First-principles data

Al4 Ta1 Ti1 (space group I-4m2), substitutional Cd impurity at the Al site (Cd_Al) (next to 8 Al and 4 Ti), 1 in 16 | HSE12s | DOS near EF (about ±0.4 eV) 0.387 states/eV per atom